Simulation summary

compound  functional  remark  electron barrier [eV]  hole barrier [eV]
Ta₅B₆–In₂AsP(001) interface  r2SCAN with HSE06 band edges  this method failed its lab check  0.04  0.71